Simulation summary

[r²SCAN] Mn-Fe compound Mn₃Fe₅ (R-3m, No. 166), (11-20) surface, 6.1 Å thick (remark: doubtful): N(E) within ~0.2 eV of EF = 0.834 states/eV per atom, spin polarisation of the electronic states near the Fermi level = -45.16 %, maximum site-projected spin moment = 3.569 Bohr magnetons
[r²SCAN] (001)-oriented NaCl-type PuAs surface, 11.5 Å thick: N(E) within ~0.2 eV of EF = 1.061 states/eV per atom, spin polarisation of the electronic states near the Fermi level = 98.00 %, maximum site-projected spin moment = 5.012 Bohr magnetons
[r²SCAN] Ir-Pt compound Ir₃Pt (P4/mmm, No. 123), (110) surface, 5.8 Å thick: N(E) within ~0.2 eV of EF = 1.242 states/eV per atom
[r²SCAN] HfAsP (P4/nmm): N(E) within ~0.2 eV of EF = 0.327 states/eV per atom